Computed values

hydroxylated monoclinic ZrO2(-111), with 4.5 bridging OH per nm², reaction O-H* + SiMe2(NMe2)2 → O-SiMe2(NMe2)* + HNMe2 (SiMe2(NMe2)2 = bis(dimethylamino)dimethylsilane), 1.33 nm² cell, gas at 10 Pa
functional: transition-state theory on rev-vdW-DF2//r2SCAN+rVV10
remark: this method missed its lab check on sticking probabilities; includes a rearrangement of the surface
Arrhenius activation energy of the reaction from the adsorbed state (250 °C): 0.85 eV
log10 of the rate constant of the reaction from the adsorbed state in s⁻¹ (250 °C): 5.3

clean (110) surface of tungsten, reaction Hf(NEtMe)4 → C12H31HfN4* + H* (by C-H scission; Hf(NEtMe)4 = tetrakis(ethylmethylamido)hafnium) at a full inhibitor layer of trimethoxy(propyl)silane (bound by Si(nPr)(OMe)3 → SiC5H13O2* + CH2O* + ½ H2; 2.0 per nm²), less one molecule per cell,, 1.48 nm² cell, gas at 10 Pa
functional: transition-state theory on rev-vdW-DF2//r2SCAN+rVV10
remark: not checked against measurements; an unconfirmed saddle; the reference layer relaxed to a lower form; with estimated vibrations
Arrhenius activation energy of the reaction from the adsorbed state (250 °C): 0.40 eV
log10 of the rate constant of the reaction from the adsorbed state in s⁻¹ (250 °C): 5.6
log10 of the reverse rate constant in s⁻¹ (250 °C): 5.9
log10 of the reaction probability per collision (250 °C): -4.6

amorphous SiO$_2$ surface with an OH density of 4.1 nm⁻², reaction C2H3O2* + H2 → AcOH + H* at a full inhibitor layer of acetic acid (bound by AcOH + OH* → C2H3O2* + H2O; 3.4 per nm²), 1.45 nm² cell, gas at 10 Pa
functional: transition-state theory on rev-vdW-DF2//r2SCAN+rVV10
remark: r2SCAN+rVV10 missed its lab check on layers' densities and losses; one patch of a glass that a learned potential made; the slab has a lower form
Arrhenius activation energy of the reaction from the adsorbed state (250 °C): 1.69 eV
log10 of the rate constant of the reaction from the adsorbed state in s⁻¹ (250 °C): -6.3
log10 of the reverse rate constant in s⁻¹ (250 °C): 3.2
log10 of the reaction probability per collision (250 °C): -19.0

clean (111) surface of copper, reaction [C2H5O]* + Hf(NEtMe)4 → NEtMe* + [C2H5O]Hf(NEtMe)3 (Hf(NEtMe)4 = tetrakis(ethylmethylamido)hafnium) at a full inhibitor layer of ethanol (bound by EtOH → C2H5O* + ½ H2; 4.7 per nm²), 1.48 nm² cell, gas at 10 Pa
functional: transition-state theory on rev-vdW-DF2//r2SCAN+rVV10
remark: not checked against measurements; from a constrained structure, not a true saddle; with estimated vibrations
Arrhenius activation energy of the reaction from the adsorbed state (250 °C): 0.99 eV
log10 of the rate constant of the reaction from the adsorbed state in s⁻¹ (250 °C): 2.8
log10 of the reaction probability per collision (250 °C): -12.6

clean (100)-oriented TiN surface, reaction [CH3O]* + Hf(NMe2)4 → NMe2* + [CH3O]Hf(NMe2)3 (Hf(NMe2)4 = tetrakis(dimethylamido)hafnium) at a full inhibitor layer of trimethoxy(propyl)silane (bound by Si(nPr)(OMe)3 → SiC5H13O2* + CH3O*; 1.7 per nm²), 1.78 nm² cell, gas at 10 Pa
functional: transition-state theory on r2SCAN+rVV10
remark: not checked against measurements; an unconfirmed saddle; its electronic state is in doubt; with estimated vibrations
Arrhenius activation energy of the reaction from the adsorbed state (250 °C): 0.92 eV
log10 of the prefactor of the reaction from the adsorbed state in s⁻¹ (250 °C): 7.8
log10 of the rate constant of the reaction from the adsorbed state in s⁻¹ (250 °C): -1.1

amorphous Al$_2$O$_3$ surface with an OH density of 7.2 nm⁻², reaction O-H* + MoO2Cl2 → O-MoO2Cl* + HCl at a full inhibitor layer of 1,2,4-triazole (bound by triazole + OH* → C2H2N3* + H2O; 2.7 per nm²), 1.11 nm² cell, gas at 10 Pa
functional: transition-state theory on HSE06-D3(BJ)//r2SCAN+rVV10
remark: not checked against measurements; from a constrained structure, not a true saddle; one patch of a glass that a learned potential made; the slab has a lower form; with estimated vibrations
Arrhenius activation energy of the reaction from the adsorbed state (400 °C): 1.04 eV
log10 of the rate constant of the reaction from the adsorbed state in s⁻¹ (400 °C): 5.4
log10 of the reverse rate constant in s⁻¹ (400 °C): 10.7
log10 of the reaction probability per collision (400 °C): -2.5

amorphous HfO$_2$ surface with an OH density of 6.7 nm⁻², reaction [C5H7O2]* + Hf(MeCp)2Me(OMe) → Me* + [C5H7O2]Hf(MeCp)2(OMe)* (Hf(MeCp)2Me(OMe) = methoxo(methyl)bis(methylcyclopentadienyl)hafnium) at a full inhibitor layer of acetylacetone (enol) (bound by Hacac + OH* → C5H7O2* + H2O; 3.3 per nm²), 1.19 nm² cell, gas at 10 Pa
functional: transition-state theory on optB88-vdW//r2SCAN+rVV10
remark: not checked against measurements; an unconfirmed saddle; one patch of a glass that a learned potential made; with estimated vibrations
Arrhenius activation energy of the reaction from the adsorbed state (250 °C): 2.10 eV
log10 of the rate constant of the reaction from the adsorbed state in s⁻¹ (250 °C): -9.4
log10 of the forward rate per site in s⁻¹, ignoring the reverse reaction (250 °C): -15.5

amorphous Si3N4 with 4.3 NH2 and 4.3 NH per nm², reaction tBuCOOH → O2CtBu* + H* (by O-H scission, opening one of the surface's Si-N bonds; tBuCOOH = pivalic acid), 1.16 nm² cell, gas at 10 Pa
functional: transition-state theory on r2SCAN+rVV10
remark: this method missed its lab check on sticking probabilities; its edge-sharing tetrahedra may be unusually reactive; one patch of a glass that a learned potential made; the slab has a lower form
Arrhenius activation energy of the reaction from the adsorbed state (250 °C): 0.46 eV
log10 of the prefactor of the reaction from the adsorbed state in s⁻¹ (250 °C): 12.3
log10 of the rate constant of the reaction from the adsorbed state in s⁻¹ (250 °C): 7.9
log10 of the reverse rate constant in s⁻¹ (250 °C): 4.8
log10 of the forward rate per site in s⁻¹, ignoring the reverse reaction (250 °C): 3.9

amorphous TiO$_2$ surface with an OH density of 4.1 nm⁻², reaction O-[C3H9Si]* + MoCl5 → O-MoCl4* + [C3H9Si]Cl at a full inhibitor layer of (dimethylamino)trimethylsilane (bound by SiMe3(NMe2) + H* → SiC3H9* + C2H7N; 3.4 per nm²), 1.46 nm² cell, gas at 10 Pa
functional: transition-state theory on optB88-vdW//r2SCAN+rVV10
remark: not checked against measurements; a surface atom is drawn up, over an unknown barrier; an unconfirmed saddle; one patch of a glass that a learned potential made; other bonds change too; with estimated vibrations
Arrhenius activation energy of the reaction from the adsorbed state (400 °C): 0.95 eV
log10 of the rate constant of the reaction from the adsorbed state in s⁻¹ (400 °C): 4.4
log10 of the reverse rate constant in s⁻¹ (400 °C): 7.8
log10 of the reaction probability per collision (400 °C): -7.9

amorphous WO3 with 4.1 OH per nm² (a model of tungsten's native oxide), reaction O-H* + Hf(NMe2)4 → O-Hf(NMe2)3* + HNMe2 (Hf(NMe2)4 = tetrakis(dimethylamido)hafnium) at a full inhibitor layer of trimethoxy(propyl)silane (bound by Si(nPr)(OMe)3 + H* → SiC5H13O2* + CH4O; 2.0 per nm²), less one molecule per cell,, 1.46 nm² cell, gas at 10 Pa
functional: transition-state theory on optB88-vdW//r2SCAN+rVV10
remark: not checked against measurements; from a constrained structure, not a true saddle; one patch of a glass that a learned potential made; with estimated vibrations
Arrhenius activation energy of the reaction from the adsorbed state (250 °C): 0.54 eV
log10 of the rate constant of the reaction from the adsorbed state in s⁻¹ (250 °C): 4.7
log10 of the reverse rate constant in s⁻¹ (250 °C): 2.4
log10 of the reaction probability per collision (250 °C): -1.9

amorphous Ta2O5 with 4.7 OH per nm², reaction [C4H9O3P]H* + HfCl4 → [C4H9O3P]HfCl3* + HCl at a full inhibitor layer of butylphosphonic acid (bound by BuPO3H2 + OH* → PC4H10O3* + H2O; 4.7 per nm²), less one molecule per cell,, 1.27 nm² cell, gas at 10 Pa
functional: transition-state theory on rev-vdW-DF2//r2SCAN+rVV10
remark: not checked against measurements; from a constrained structure, not a true saddle; one patch of a glass that a learned potential made; the products lie above the transition state; the reference layer relaxed to a lower form; the slab has a lower form; with estimated vibrations
Arrhenius activation energy of the reaction from the adsorbed state (250 °C): 0.49 eV
log10 of the rate constant of the reaction from the adsorbed state in s⁻¹ (250 °C): 8.3
log10 of the reaction probability per collision (250 °C): 0.0

(2×1) oxygen-covered Mo(110) surface (½ ML in threefold sites), reaction SiMe3(NMe2) → C5H14NSi* + H* (by C-H scission, on the surface's metal atoms; SiMe3(NMe2) = (dimethylamino)trimethylsilane), 1.12 nm² cell, gas at 10 Pa
functional: transition-state theory on rev-vdW-DF2//r2SCAN+rVV10
remark: this method missed its lab check on sticking probabilities
Arrhenius activation energy of the reaction from the adsorbed state (250 °C): 0.21 eV
log10 of the rate constant of the reaction from the adsorbed state in s⁻¹ (250 °C): 12.7
log10 of the reverse rate constant in s⁻¹ (250 °C): 12.5
log10 of the reaction probability per collision (250 °C): -0.7